Simulation summary

Crystal, System, Method, Remark, Result
gaseous NbCl4(NHtBu), name: (tert-butylamido)tetrachloroniobium, G0W0@ωB97X-D3(BJ)//ωB97X-D3(BJ), not checked against measurements, "IE of occupied level 25, numbered from the top with degenerate levels merged 28.4 eV"
gaseous Ni(MeCp)H, name: hydrido(methylcyclopentadienyl)nickel, G0W0@ωB97X-D3(BJ)//ωB97X-D3(BJ), not checked against measurements, "IE of occupied level 25, numbered from the top with degenerate levels merged 18.0 eV; IE of occupied level 26, numbered from the top with degenerate levels merged 18.4 eV; IE of occupied level 27, numbered from the top with degenerate levels merged 21.7 eV; IE of occupied level 28, numbered from the top with degenerate levels merged 22.7 eV; IE of occupied level 29, numbered from the top with degenerate levels merged 24.1 eV; IE of occupied level 30, numbered from the top with degenerate levels merged 27.4 eV"
gaseous Mo(EtCp)(CO)2, name: dicarbonyl(ethylcyclopentadienyl)molybdenum, G0W0@ωB97X-D3(BJ)//ωB97X-D3(BJ), not checked against measurements, "IE of occupied level 25, numbered from the top with degenerate levels merged 22.7 eV; IE of occupied level 26, numbered from the top with degenerate levels merged 24.9 eV; IE of occupied level 27, numbered from the top with degenerate levels merged 27.2 eV; IE of occupied level 28, numbered from the top with degenerate levels merged 33.2 eV"
gaseous Ti(C5Me5)(OMe)3, name: trimethoxo(pentamethylcyclopentadienyl)titanium, G0W0@ωB97X-D3(BJ)//ωB97X-D3(BJ), not checked against measurements, "IE of occupied level 25, numbered from the top with degenerate levels merged 22.8 eV; IE of occupied level 26, numbered from the top with degenerate levels merged 24.3 eV; IE of occupied level 27, numbered from the top with degenerate levels merged 26.9 eV; IE of occupied level 28, numbered from the top with degenerate levels merged 29.2 eV; IE of occupied level 29, numbered from the top with degenerate levels merged 29.7 eV"
gaseous Ni(dmamp)2, name: bis(1-dimethylamino-2-methyl-2-propoxo)nickel, G0W0@ωB97X-D3(BJ)//ωB97X-D3(BJ), not checked against measurements, "IE of occupied level 25, numbered from the top with degenerate levels merged 17.9 eV; IE of occupied level 26, numbered from the top with degenerate levels merged 20.0 eV; IE of occupied level 27, numbered from the top with degenerate levels merged 21.9 eV; IE of occupied level 28, numbered from the top with degenerate levels merged 22.5 eV; IE of occupied level 29, numbered from the top with degenerate levels merged 23.0 eV; IE of occupied level 30, numbered from the top with degenerate levels merged 23.9 eV"
gaseous W(NtBu)(NMe2), name: (tert-butylimido)(dimethylamido)tungsten, G0W0@ωB97X-D3(BJ)//ωB97X-D3(BJ), not checked against measurements; a ground state's spin is unsure, "IE of occupied level 25, numbered from the top with degenerate levels merged 22.1 eV; IE of occupied level 26, numbered from the top with degenerate levels merged 22.5 eV; IE of occupied level 27, numbered from the top with degenerate levels merged 23.1 eV; IE of occupied level 28, numbered from the top with degenerate levels merged 26.2 eV; IE of occupied level 29, numbered from the top with degenerate levels merged 27.5 eV"
gaseous Ni(dmap), name: (1-dimethylamino-2-propoxo)nickel, G0W0@ωB97X-D3(BJ)//ωB97X-D3(BJ), not checked against measurements, "IE of occupied level 25, numbered from the top with degenerate levels merged 16.8 eV; IE of occupied level 26, numbered from the top with degenerate levels merged 16.9 eV; IE of occupied level 27, numbered from the top with degenerate levels merged 18.4 eV; IE of occupied level 28, numbered from the top with degenerate levels merged 20.4 eV; IE of occupied level 29, numbered from the top with degenerate levels merged 22.4 eV; IE of occupied level 30, numbered from the top with degenerate levels merged 23.6 eV"
gaseous ZrCl3(dmp), name: trichloro(3-dimethylaminopropyl)zirconium, G0W0@ωB97X-D3(BJ)//ωB97X-D3(BJ), not checked against measurements, "IE of occupied level 25, numbered from the top with degenerate levels merged 37.6 eV"